rSCAN run on sphalerite (ZnS), P = 2.5 GPa finished: hole effective mass (harmonic mean over directions) = 0.398 m_0 [lab value: ZnS (zincblende, F-43m) at ambient pressure: hole mass 0.59 m_e (300 K)]
GW (G₀W₀@PBE) run on ordered Sn0.25Si0.75 [P-4m2, No. 115] finished: calculated direct band gap = 0.932 eV
r2SCAN run on PbGaSiH [P3m1, No. 156] (remark: doubtful: it relaxed to a cell whose proportions differ from the given one's by over 8%) finished: average volume per atom = 19 A^3/atom
optB88-vdW run on GaBP2 [P-4m2, No. 115], -1% (001) biaxial strain finished: calculated direct band gap = 0.883 eV
PET-OMat-S (machine-learned potential) run on AlZrC2 [R-3m, No. 166] finished: E_f = -0.1 eV/atom
PBEsol run on B2 MgAg finished: DOS within ~0.2 eV of EF = 0.286 states/eV per atom, Fermi-surface average of vF = 12.86 10⁵ m/s, direction-averaged Drude plasma frequency = 8.501 eV, direction-averaged ρλ = 9.139 10⁻¹⁶ Ω m²
PBEsol run on MgCNi3 [Pm-3m] finished: a = 3.772 Å, D_calc = 6.571 g/cm3, average distance from each atom to its closest neighbor = 2.042 Å [lab value: a = 3.812 Å (cubic anti-perovskite)]
PBEsol run on PtGe [P63/mmc] (remark: without LO-TO splitting) finished: highest optical phonon frequency at Γ = 208 cm^-1